{"compound": "ferroelectric LiNbO3", "space_group": "R3c", "system": "La on Nb's site", "method": "hybrid DFT (HSE06)", "minimum La–O interatomic distance in charge state +4 [Å]": 2.24, "La displacement from the ideal lattice site, charge state +4 [Å]": 0.38, "minimum La–O interatomic distance in charge state +2 [Å]": 2.24, "La displacement from the ideal lattice site, charge state +2 [Å]": 0.20, "minimum La–O interatomic distance in charge state -2 [Å]": 2.24, "La displacement from the ideal lattice site, charge state -2 [Å]": 0.15}
{"compound": "ZnInGaO4", "space_group": "R3m", "system": "La on In's site", "method": "DFT (r2SCAN)", "remark": "this charge state isn't settled", "minimum La–O interatomic distance in charge state +1 [Å]": 2.36, "La displacement from the ideal lattice site, charge state +1 [Å]": 0.01}